According to PET-OMat-S+D3(BJ) (machine-learned potential), Al$_{6}$Ga$_{2}$P$_{7}$N (Cm) has a mean atomic volume of 18.7 Å^3/atom.
At the HSE06@PBE level, K$_{5}$AgS$_{3}$ (P$\bar{6}$2m) ((0001) in-plane biaxial strain of -1.5%) shows a calculated min. direct gap of 2.247 eV.
According to PBE+U, Ca7MnPt2O12 (R32) has a mean atomic volume of 12.9 Å^3/atom.
According to SevenNet-l3i5 (machine-learned potential), BaAgTeF (P4/nmm) has an E$_{form}$ of -2.01 eV/atom.